[r2SCAN+rVV10] AgMgGaTe3 (Cm, monoclinic): DOS effective mass md* of the conduction band = 0.29 m_0, effective density of states in the conduction band at 300 K = 3.9e+18 cm^-3, energy separation between the two lowest conduction bands = 1.66 eV, effective mass of a hole (m*h) = 0.54 m_0, density-of-states mass md* for holes = 1.5 m_0, effective valence band density of states (300 K) = 4.8e+19 cm^-3
[r2SCAN+rVV10] BaCuSbSe3 (Pbam): DOS effective mass md* of the conduction band = 0.54 m_0, effective density of states in the conduction band at 300 K = 1e+19 cm^-3, energy separation between the two lowest conduction bands = 0.23 eV, effective mass of a hole (m*h) = 2.5 m_0, density-of-states mass md* for holes = 3.6 m_0, effective valence band density of states (300 K) = 1.7e+20 cm^-3
[DFT-r2SCAN] Ba2(O2)F6 (P-1, triclinic): DOS effective mass md* of the conduction band = 15 m_0, effective density of states in the conduction band at 300 K = 1.5e+21 cm^-3, energy distance to the next-lowest conduction band with the same spin orientation = 0.15 eV, effective mass of a hole (m*h) = 7.1 m_0, density-of-states mass md* for holes = 13 m_0, effective valence band density of states (300 K) = 1.2e+21 cm^-3
[r2SCAN+rVV10] C8H20F6N4O6PRh2 (P-1, triclinic): DOS effective mass md* of the conduction band = 10 m_0, effective density of states in the conduction band at 300 K = 8.1e+20 cm^-3, energy distance to the next-lowest conduction band with the same spin orientation = 2.06 eV, energy distance to the bottom of the conduction band of opposite spin = 1.88 eV, effective mass of a hole (m*h) = 19 m_0, density-of-states mass md* for holes = 12 m_0
[DFT-r2SCAN] K2MgHfS4 (P2/m, monoclinic): DOS effective mass md* of the conduction band = 1.3 m_0, effective density of states in the conduction band at 300 K = 3.7e+19 cm^-3, energy separation between the two lowest conduction bands = 1.43 eV, effective mass of a hole (m*h) = 1.2 m_0, density-of-states mass md* for holes = 3.0 m_0, effective valence band density of states (300 K) = 1.3e+20 cm^-3
[DFT-r2SCAN] YMoN3 (C2/c): DOS effective mass md* of the conduction band = 2.8 m_0, effective density of states in the conduction band at 300 K = 1.2e+20 cm^-3, energy separation between the two lowest conduction bands = 0.00 eV, effective mass of a hole (m*h) = 1.1 m_0, density-of-states mass md* for holes = 1.4 m_0, effective valence band density of states (300 K) = 4.2e+19 cm^-3
[DFT-r2SCAN] LaAgGe2S6 (C2/c, monoclinic): DOS effective mass md* of the conduction band = 1.6 m_0, effective density of states in the conduction band at 300 K = 5.1e+19 cm^-3, energy separation between the two lowest conduction bands = 0.24 eV, effective mass of a hole (m*h) = 1.8 m_0, density-of-states mass md* for holes = 2.8 m_0, effective valence band density of states (300 K) = 1.1e+20 cm^-3
[DFT-r2SCAN] Li2PrCoH8 (P-3m1, trigonal): DOS effective mass md* of the conduction band = 1.4 m_0, effective density of states in the conduction band at 300 K = 4.3e+19 cm^-3, energy separation between the two lowest conduction bands = 1.25 eV, effective mass of a hole (m*h) = 0.33 m_0, density-of-states mass md* for holes = 0.55 m_0, effective valence band density of states (300 K) = 1e+19 cm^-3
[r2SCAN+rVV10] C4H5N3O5 (P-1, triclinic): DOS effective mass md* of the conduction band = 6.2 m_0, effective density of states in the conduction band at 300 K = 3.9e+20 cm^-3, energy separation between the two lowest conduction bands = 0.22 eV, effective mass of a hole (m*h) = 4.6 m_0, density-of-states mass md* for holes = 6.7 m_0, effective valence band density of states (300 K) = 4.4e+20 cm^-3
[r2SCAN+U] KNaFeSi4O10 (P-1, triclinic): DOS effective mass md* of the conduction band = 0.41 m_0, effective density of states in the conduction band at 300 K = 6.6e+18 cm^-3, energy distance to the next-lowest conduction band with the same spin orientation = 0.83 eV, energy distance to the bottom of the conduction band of opposite spin = 0.03 eV, density-of-states mass md* for holes = 18 m_0, effective valence band density of states (300 K) = 1.9e+21 cm^-3
[DFT-r2SCAN] Na3HfF7 (Cm, monoclinic): DOS effective mass md* of the conduction band = 0.63 m_0, effective density of states in the conduction band at 300 K = 1.3e+19 cm^-3, energy separation between the two lowest conduction bands = 0.69 eV, effective mass of a hole (m*h) = 7.2 m_0, density-of-states mass md* for holes = 6.3 m_0, effective valence band density of states (300 K) = 3.9e+20 cm^-3
[DFT-r2SCAN] Cs2TlRuF6 (Fm-3m): DOS effective mass md* of the conduction band = 14 m_0, effective density of states in the conduction band at 300 K = 1.3e+21 cm^-3, energy distance to the next-lowest conduction band with the same spin orientation = 1.29 eV, energy distance to the bottom of the conduction band of opposite spin = 1.25 eV, effective mass of a hole (m*h) = 35 m_0, density-of-states mass md* for holes = 21 m_0
[DFT-r2SCAN] Ra2InO3Br (P4/nmm): DOS effective mass md* of the conduction band = 0.32 m_0, effective density of states in the conduction band at 300 K = 4.6e+18 cm^-3, energy separation between the two lowest conduction bands = 0.26 eV, effective mass of a hole (m*h) = 1.1 m_0, density-of-states mass md* for holes = 2.4 m_0, effective valence band density of states (300 K) = 9.4e+19 cm^-3
[DFT-r2SCAN] Lu(IO3)F2 (C2, monoclinic): DOS effective mass md* of the conduction band = 2.2 m_0, effective density of states in the conduction band at 300 K = 8.3e+19 cm^-3, energy separation between the two lowest conduction bands = 0.43 eV, effective mass of a hole (m*h) = 2.3 m_0, density-of-states mass md* for holes = 4.1 m_0, effective valence band density of states (300 K) = 2.1e+20 cm^-3
[DFT-r2SCAN] ordered CaZr0.5Ti0.5O3 (P21/c, monoclinic): DOS effective mass md* of the conduction band = 1.3 m_0, effective density of states in the conduction band at 300 K = 3.9e+19 cm^-3, energy separation between the two lowest conduction bands = 0.04 eV, effective mass of a hole (m*h) = 3.6 m_0, density-of-states mass md* for holes = 5.7 m_0, effective valence band density of states (300 K) = 3.4e+20 cm^-3
[DFT-r2SCAN] BaNbO3 (P63/mmc, hexagonal): DOS effective mass md* of the conduction band = 1.8 m_0, effective density of states in the conduction band at 300 K = 6.1e+19 cm^-3, energy separation between the two lowest conduction bands = 0.00 eV, effective mass of a hole (m*h) = 0.74 m_0, density-of-states mass md* for holes = 1.3 m_0, effective valence band density of states (300 K) = 3.8e+19 cm^-3
[r2SCAN+U+rVV10] BiI3-type ferric chloride: DOS effective mass md* of the conduction band = 22 m_0, effective density of states in the conduction band at 300 K = 2.5e+21 cm^-3, energy distance to the next-lowest conduction band with the same spin orientation = 0.00 eV, effective mass of a hole (m*h) = 5.4 m_0, density-of-states mass md* for holes = 11 m_0, effective valence band density of states (300 K) = 8.8e+20 cm^-3
[DFT-r2SCAN] wurtzite-stannite Ag2ZnGeS4: DOS effective mass md* of the conduction band = 0.20 m_0, effective density of states in the conduction band at 300 K = 2.2e+18 cm^-3, energy separation between the two lowest conduction bands = 0.84 eV, effective mass of a hole (m*h) = 0.93 m_0, density-of-states mass md* for holes = 1.5 m_0, effective valence band density of states (300 K) = 4.5e+19 cm^-3
[r2SCAN+rVV10] Tl3RuBr7 (P1, triclinic): DOS effective mass md* of the conduction band = 2.5 m_0, effective density of states in the conduction band at 300 K = 9.7e+19 cm^-3, energy distance to the next-lowest conduction band with the same spin orientation = 0.14 eV, effective mass of a hole (m*h) = 3.0 m_0, density-of-states mass md* for holes = 4.3 m_0, effective valence band density of states (300 K) = 2.3e+20 cm^-3
[r2SCAN+U] CrNpMoO6 (P-31c, trigonal): DOS effective mass md* of the conduction band = 8.6 m_0, effective density of states in the conduction band at 300 K = 6.3e+20 cm^-3, energy distance to the next-lowest conduction band with the same spin orientation = 0.00 eV, energy distance to the bottom of the conduction band of opposite spin = 0.35 eV, effective mass of a hole (m*h) = 3.0 m_0, density-of-states mass md* for holes = 2.6 m_0
[r2SCAN+U] MnTe6O13 (R-3): DOS effective mass md* of the conduction band = 4.3 m_0, effective density of states in the conduction band at 300 K = 2.3e+20 cm^-3, energy distance to the next-lowest conduction band with the same spin orientation = 0.08 eV, effective mass of a hole (m*h) = 37 m_0, density-of-states mass md* for holes = 16 m_0, effective valence band density of states (300 K) = 1.7e+21 cm^-3
[DFT-r2SCAN] Tl3CrNp2S6 (C2/m, monoclinic): DOS effective mass md* of the conduction band = 3.5 m_0, effective density of states in the conduction band at 300 K = 1.6e+20 cm^-3, energy distance to the next-lowest conduction band with the same spin orientation = 0.07 eV, effective mass of a hole (m*h) = 4.0 m_0, density-of-states mass md* for holes = 4.8 m_0, effective valence band density of states (300 K) = 2.6e+20 cm^-3
[r2SCAN+rVV10] C14H12Br2N2Pb (C2/c, monoclinic): DOS effective mass md* of the conduction band = 13 m_0, effective density of states in the conduction band at 300 K = 1.1e+21 cm^-3, energy separation between the two lowest conduction bands = 0.00 eV, effective mass of a hole (m*h) = 3.0 m_0, density-of-states mass md* for holes = 2.4 m_0, effective valence band density of states (300 K) = 9.5e+19 cm^-3
[r2SCAN+rVV10] FrGdCdSe3 (Cmcm): DOS effective mass md* of the conduction band = 13 m_0, effective density of states in the conduction band at 300 K = 1.2e+21 cm^-3, energy distance to the next-lowest conduction band with the same spin orientation = 0.00 eV, effective mass of a hole (m*h) = 0.98 m_0, density-of-states mass md* for holes = 1.4 m_0, effective valence band density of states (300 K) = 4.4e+19 cm^-3